DFT results

Q: What does r2SCAN+rVV10 give for a 3-atom W cluster on chlorinated monoclinic HfO2(-111), with 2.3 terminal Cl and 6.9 bridging Cl per nm² (lowest form found, including any reaction with the surface) (remark: it reacts with the surface, and a lower structure may well be missing)?
A: The shortest W-W distance in the cluster is 2.33 Å, the nearest-neighbor distance to a surface Cl atom is 2.27 Å, the Bader charge transfer from the cluster to the support (positive when the cluster loses electrons) is 1.05 e, the sum of the Hirshfeld spin moments of the cluster atoms is 0.0 μ_B and the E_adh, frozen free-cluster reference (positive = bound) is 6.82 eV.

Q: What does r2SCAN+rVV10 give for W2/Cu(100) (most stable of the structures adsorbed flat)?
A: The shortest W-W distance in the cluster is 2.17 Å, the nearest-neighbor distance to a surface Cu atom is 2.50 Å, the Bader charge transfer from the cluster to the support (positive when the cluster loses electrons) is 0.43 e, the sum of the Hirshfeld spin moments of the cluster atoms is 0.0 μ_B and the E_adh, frozen free-cluster reference (positive = bound) is 6.34 eV.

Q: What does PBEsol give for a 4-atom W cluster on bare TiN(111), ending in Ti (lowest flat-lying form) (remark: includes a change of the slab's own moment; the slab's magnetism may be an artefact)?
A: The shortest W-W distance in the cluster is 2.45 Å, the nearest-neighbor distance to a surface Ti atom is 2.57 Å, the Bader charge transfer from the cluster to the support (positive when the cluster loses electrons) is -2.16 e, the sum of the Hirshfeld spin moments of the cluster atoms is 0.0 μ_B and the E_adh, frozen free-cluster reference (positive = bound) is 14.80 eV.